Calculated properties

Compound & Case & Method & Remark & E$_{IS}$ − E(site⁰) − E(H$_{2}$, gas) [eV] & Final-state energy relative to the isolated neutral site and gas-phase H$_{2}$ [eV] \\
\hline
near-interface V_O for SiO$_{2}$ on the polar c-plane faces of 4H-SiC & 1.2 Å into the amorphous SiO2 from interface 2, the C face, (000-1), of 4H-SiC against SiO2, total charge 0, reaction: among the atoms of Si-Si + H2, a step that breaks H-H and forms Si-H and Si-H & RPBE & one path at one site in one model; not checked against measurements & 0.12 & -1.30 \\